## reaction WBr5(g) + 5/2 H2(g) → W(s) + 5 HBr(g)
CCSD(T) with measured sublimation enthalpies results
reaction enthalpy at 298 K: 0.20 eV